First-principles data

DFT-r2SCAN run on intermetallic Ce2NiGa12 (P4/nbm, #125) finished: minimum Ga–Ga interatomic distance = 2.44 Å, shortest Ni–Ga distance = 2.48 Å, shortest Ce–Ga distance = 3.16 Å